DFT results

## WLu2Ba3O9 in P-3m1, #164
r²SCAN shifted to the HSE06 gap results
refractive index at 589 nm (across c): 2.10
refractive index at 589 nm (along c): 2.11

## TlCaNdCl6 in P-31c
r²SCAN+rVV10 shifted to the HSE06 gap results
refractive index at 589 nm (across c): 1.80
refractive index at 589 nm (along c): 1.78

## MoFrF4 in P4/mbm, #127
r²SCAN+U shifted to the HSE06 gap results
refractive index at 589 nm (across c): 1.65
refractive index at 589 nm (along c): 1.66

## Bi2BeK4 in R-3m, #166
r²SCAN shifted to the HSE06 gap with spin–orbit coupling results
refractive index at 589 nm (across c): 2.65
refractive index at 589 nm (along c): 3.38

## CaBi2Ta2O9 in Cmc21
r²SCAN shifted to the HSE06 gap results
refractive index at 589 nm (along a): 2.28
refractive index at 589 nm (along b): 2.28
refractive index at 589 nm (along c): 2.27

## SnLiKAs2 in C2/m, #12
r²SCAN+rVV10 shifted to the HSE06 gap results
refractive index at 589 nm (at 11° from c): 2.95
refractive index at 589 nm (along b): 3.04
refractive index at 589 nm (at 21° from a): 3.25

## CaBiO2(NO3) in Imm2
r²SCAN+rVV10 shifted to the HSE06 gap results
refractive index at 589 nm (along a): 1.90
refractive index at 589 nm (along b): 2.13
refractive index at 589 nm (along c): 2.01

## C15H14Cl2FNO3 in P-1
r²SCAN+rVV10 shifted to the HSE06 gap results
refractive index at 589 nm (at 39° from c): 1.64
refractive index at 589 nm (at 34° from a): 1.71
refractive index at 589 nm (at 24° from b): 1.92